Calculated properties

We ran HSE06 on r²SCAN+rVV10 geometries on layered hexagonal Al0.67Sc0.33N alloyed with Zn and Ti (8.33% and 8.33% of the cation sublattice, respectively), flat layers imposed (0 GPa, Al24Sc16Ti4Zn4N48 quasirandom supercell, single configuration) (remark: not checked against measurements) and found that its valence-band maximum relative to that of the wurtzite phase, aligned at the anions is 0.74 eV and its conduction-band offset relative to the wurtzite phase, aligned at the anions is -0.36 eV.

We ran PBEsol ΔSCF on r²SCAN geometries on Mg at a substitutional site complexed with Si at a substitutional site (Mg_C–Si_C) in diamond (carbon) (charge 0, atom: Si with 6 C at 1.82 to 2.27 Å and 1 Mg at 2.20 Å, part of the defect) (remark: such values missed their lab check; one k-point can split like atoms by about 0.3 eV; the frozen core may make Si's shifts 10 to 20% too large) and found that its ΔE_B(Si 2p) relative to Si_C (q = 0) is 0.34 eV.

When Ba on Hf's site next to Ti on Hf's site in monoclinic HfO2 (P21/c) (charge -3, spin 1/2, about C1 symmetry, nucleus: O with 3 Hf at 2.13 to 2.23 Å and 1 Ti at 2.24 Å, 2.24 Å from the atom with the most spin) is calculated with DD-PBE0 on HSE06 geometries, the isotropic hyperfine parameter a for ¹⁷O is -2.19 MHz, the uniaxial hyperfine constant b of the oxygen-17 nucleus (A∥ = a + 2b) is -1.97 MHz, the C_Q(¹⁷O) is -0.44 MHz and the site spin magnetisation (Voronoi-cell integration) is 0.017 electrons.

We ran binary-encounter-Bethe (BEB) theory on Hartree-Fock orbitals with an ωB97M-V threshold on gaseous AsMe2(NiPr2) (name: (diisopropylamino)dimethylarsine) (remark: not checked against measurements) and found that its total electron-impact ionization cross section at 50 eV is 26.5 Å², its total electron-impact ionization cross section at 70 eV is 28.0 Å², its total electron-impact ionization cross section at 100 eV is 27.1 Å², its total electron-impact ionization cross section at 200 eV is 21.3 Å², its total electron-impact ionization cross section at 500 eV is 12.4 Å² and its total electron-impact ionization cross section at 1000 eV is 7.45 Å².

When the reaction As-Se + H2 → As-H + H-Se of one molecule with one As-Se bond in vitreous As2Se3 (one scissile bond of 2.44 Å selected for a low-lying transition state, with 3 Se around the target As and 2 As around the leaving Se, whose other bond is at 84° to it) is calculated with rev-vdW-DF2 on r²SCAN+rVV10 geometries (remark: barely checked against measurements; a learned potential made the glass; other bonds change too; probably about 0.2 eV too low, to judge by coupled cluster on molecules), the energy of the transition state with respect to the separated reactants (free molecule and glass) is 1.01 eV and the barrier height from the molecule's lowest-energy configuration adjacent to the bond is 0.76 eV.

We ran PBEsol on HSE06 geometries on a Li-on-Ga substitution complexed with an O-on-N substitution (Li_Ga–O_N) in wurtzite gallium(III) nitride (charge 0, spin 1/2, about Cs symmetry, nucleus: Ga with 4 N at 1.93 to 1.95 Å, 1.94 Å from the atom with the most spin) and found that its ⁶⁹Ga quadrupolar coupling constant C_Q is 9.21 MHz and its site spin magnetisation (Voronoi-cell integration) is 0.000 electrons.

When the first intermediate in the aqueous cleavage of the Si-O bond of Si(CF3)(OH)2-OSiH3 (a cluster model of a low-k film or a silane's monolayer) by H3PO4 (3 further explicit waters, etchant at 1 mol/L, associative path; at this point: adduct) is calculated with ωB97M-V/SMD//B3LYP-D4, the Wiberg bond order between the central Si and the leaving O is 0.67, the intrinsic atomic orbital partial charge on the central silicon atom is 1.74 e and the intrinsic atomic orbital (IAO) charge of the departing oxygen is -1.02 e.

We ran HSE06 on r²SCAN geometries on a Ga atom (bonded to 5 O; 4.00 Å from the defect) at an O vacancy holding one H (charge -1; as H on metal; the missing O was bonded to 1 In and 2 Ga; nearest metals Ga at 1.8 Å, In at 2.4 Å, Ga at 2.8 Å, In at 3.4 Å and Ga at 3.5 Å) in In-Ga-Zn oxide (amorphous, 3:2:1 metal atomic ratio) (remark: such values missed their lab check; a learned potential made the glass; it may ionize in a larger cell; metals trap two of the electrons, and in HSE06 such forms are almost never as stable as charge +1) and found that its C_Q(⁷¹Ga) is 13.6 MHz.

We ran r²SCAN+rVV10 on the reaction Si-C + CH3OH → Si-OCH3 + H-C of one molecule with one Si-C bond in amorphous SiOCN with 11% H (modelled as Si40O40N18C10H14) (at one 1.86 Å bond picked as typical, with the attacked Si bonded to 2 O, 1 N and 1 C, and the leaving C to 2 H and 2 Si at angles of 109°, 110° and 112° to the bond) (remark: not checked against measurements; the glass is a bond-switching model) and found that its energy of the pre-reaction complex relative to the gas-phase molecule and the bare glass is -0.81 eV.

When pyridine adsorbed on bare WC(0001), ending in W (undissociated, 1.14 molecules/nm²) is calculated with rev-vdW-DF2, the shortest N(adsorbate)-W(surface) bond length is 2.08 Å.

When an O atom (bonded to 1 In, 2 Ga and 1 Zn; 2.62 Å from the defect) at an O vacancy holding one H (charge -1; as H on metal; the missing O was bonded to 1 In, 1 Ga and 2 Zn; nearest metals Ga at 1.7 Å, Zn at 1.9 Å, In at 2.1 Å, Zn at 2.2 Å and Zn at 3.4 Å) in a-InGaZnO4 (cooling rate 270 K/ps) is calculated with r2SCAN (remark: not checked against measurements; a learned potential made the glass; metals trap two of the electrons, and in HSE06 such forms are almost never as stable as charge +1; without the cell's charged background, about 0.2 eV higher per unit of positive charge; with the core hole its sign may differ), the initial-state contribution to the O 1s binding energy shift from the average over O atoms in the defect-free film is 0.12 eV and the ΔE_B(O 1s, initial state) with respect to the same site in the defect-free cell is -0.21 eV.

We ran ωB97X-D3(BJ) on the transition state of the gas-phase oxidative addition RhCp + HF → RhHCpF (triplet path) and found that its breaking F–H bond length is 1.41 Å, its MBO(F–H) for the breaking bond is 0.27, its d(Rh–F) of the forming bond is 2.08 Å, its MBO(Rh···F) for the bond being formed is 0.46, its d(Rh–H) of the forming bond is 1.56 Å and its MBO(Rh···H) for the bond being formed is 0.64.

When the SiH3-GeH3 + OH⁻ + N(CH3)4⁺ reaction (aqueous, Si-Ge cleavage, SiGe cluster model) (1 M pre-complexed etchant, +3 explicit H2O, associative route) is calculated with ωB97M-V/C-PCM//B3LYP-D4 (remark: this method missed its lab check), the ΔG of the reactant complex vs. separated reactants (25 °C) is 35.8 kJ/mol, the Gibbs free energy of the first transition state (Si-O bond formation) relative to the separated reactants at 25 °C is 39.2 kJ/mol, the Gibbs energy change from the separated reactants to the first intermediate (adduct) at 25 °C is -1.4 kJ/mol, the ΔG(separated reactants → Int2) at 25 °C, with the bond cleaved and a new substituent on the central atom is -16.4 kJ/mol, the Gibbs energy ΔG of transition state 3 (hydrogen transfer step) with respect to infinitely separated reactants at 25 °C is -3.3 kJ/mol and the product-complex free energy at 25 °C, referenced to the free reactants is -66.7 kJ/mol.

When a Mg-on-Al substitution complexed with a Ti-on-Al substitution (Mg_Al–Ti_Al) in w-aluminum nitride (charge -1, spin 1/2, about Cs symmetry, nucleus: Mg with 4 N at 2.01 to 2.07 Å, part of the defect, 3.0 Å from the atom with the most spin) is calculated with PBEsol on HSE06 geometries (remark: the isotropic part lacks core polarization), the ²⁵Mg isotropic hyperfine coupling constant is 0.23 MHz and the anisotropic ²⁵Mg hyperfine coupling constant b (A∥ = a + 2b) is -0.15 MHz.

When substitutional Te on the As site at the Ga core of the Lomer edge dislocation in gallium(III) arsenide (F-43m) (Burgers vector 1/2⟨110⟩, line along ⟨110⟩, glide plane (001), core structure: 5/7 ring, one defect per 16.0 Å of line) is calculated with r2SCAN (remark: this method missed its lab check in Si; includes the potential of a charged line, which depends on the cell; the crystal between the cell's cores is strongly sheared), the binding energy to the dislocation (positive = attractive) at a Fermi level 0.24 eV above the VBM is 0.82 eV and the binding energy to the dislocation (positive = attractive) at a Fermi level 0.37 eV above the VBM is 0.82 eV.

We ran r²SCAN+rVV10 on the band of the bend of OH bonded to Si (the lower in wavenumber of 2 such; 2 modes per cell) at the reacting site before the step O-H* + O-HfBr3* → (O)2HfBr2* + HBr (earlier: HfBr4 binds at O-H and loses Br as HBr) on amorphous SiO2 with 4.1 OH/nm² (1.5 nm² supercell) (remark: such values missed their lab check in r2SCAN+rVV10; one small patch, and a learned potential made the glass) and found that its ω_harm (intensity-weighted mean) is 869 cm⁻¹.

We ran BEEF-vdW on rev-vdW-DF2 geometries on an ordered monolayer of the amine C10H6F17N (R-NH2 → RNH2*, R = 1H,1H,2H,2H-perfluorodecyl) on bare tetragonal SrTiO3(001), SrO-ended (2.2 molecules per nm², 2 per cell) (remark: not checked against measurements) and found that its energy change per molecule on reaction of the gas with the uncoated surface (negative if energy is released) is -1.32 eV.

We ran HSE06 on r²SCAN geometries on a Zn atom (bonded to 4 O and 1 H; to 5 O without the defect; 2.04 Å from the defect) at an O vacancy holding one H (charge +1; as H on metal; the missing O was bonded to 1 In and 3 Zn; nearest metals Zn at 1.7 Å, Zn at 2.2 Å, In at 2.2 Å, Zn at 2.5 Å and Zn at 3.2 Å) in amorphous In-Zn-O with In:Zn = 1:3 (remark: such values missed their lab check; a learned potential made the glass) and found that its electric quadrupole interaction constant C_Q(⁶⁷Zn) is -9.7 MHz.

When aqueous Si-O scission with H3PO4 as the etching species (Si(OSiH3)F2-OSiH3 cluster for SiO2) (1 M etchant, 2 more waters treated explicitly, associative channel) is calculated with ωB97M-V/SMD//B3LYP-D4 (remark: this method missed its lab check; in ωB97M-V/SMD it lies below a neighboring minimum, so is no barrier from that side), the Gibbs free energy of the first transition state (Si-O bond formation) relative to the separated reactants at 25 °C is 23.9 kJ/mol and the TS2 free energy referenced to the free reactants (H-transfer step, T = 25 °C) is 51.6 kJ/mol.

When Si3Ge (P-4m2) with a substitutional Mg concentration of 7.5×10²⁰/cm³ (6.25% of Ge lattice sites) (ordered alloy supercell, periodic charge-neutral doping, pristine r2SCAN lattice constants, SOC not included) is calculated with TASK on r²SCAN geometries (remark: not checked against measurements; its carriers are neither clearly free nor bound), the separation above the conduction band edge of the valley at 0.33 of the way from Γ to Z, undoped host is 0.254 eV and the shift on doping of the conduction valley located 0.33 of the way from Γ to Z relative to the conduction band minimum is -0.052 eV.

When SiH3SiH2SiH2 adsorbed on Si-terminated PtSi(011) (axes b < a < c) precovered with 6.3 Cl per nm² (1.58 nm² cell) is calculated with RPBE//rev-vdW-DF2 (remark: the same calculation in rev-vdW-DF2 missed its lab check on clean surfaces), the formation energy referenced to gas-phase SiH4 and H2 is 1.46 eV and the ΔE_ads relative to the clean surface (positive = weaker adsorption) is 1.72 eV.

When an O atom (bonded to 2 In and 2 Zn; 2.70 Å from the defect) at interstitial H (charge -1; as H on metal; nearest metals Zn at 1.6 Å, Zn at 1.8 Å, Ga at 2.5 Å, Zn at 3.1 Å and In at 3.2 Å) in In-Ga-Zn oxide (amorphous, 1:3:6 metal atomic ratio) is calculated with r2SCAN (remark: such values missed their lab check; a learned potential made the glass; usually not the lowest form at this charge), the ¹⁷O C_Q is 3.72 MHz and the EFG asymmetry parameter η is 0.44.

When gaseous PCl2(OSiMe3) (name: dichloro(trimethylsiloxy)phosphine) is calculated with binary-encounter-Bethe (BEB) theory on G0W0 levels//ωB97X-D3(BJ) (remark: not checked against measurements), the electron ionization (EI) cross-section peak energy is 70 eV.

When aqueous Si-O scission with H2F3⁻ as the etching species (Si(OH)F2-OSi(OH)3 cluster for SiO2) (3 extra explicit H2O, [etchant] = 1 M, associative alternative to the lowest pathway found) is calculated with LC-ωPBE-D3(BJ)/SMD//B3LYP-D4 (remark: this method missed its lab check), the maximum Gibbs energy rise from the reactants or any minimum to a later transition state at 25 °C is 31.7 kJ/mol.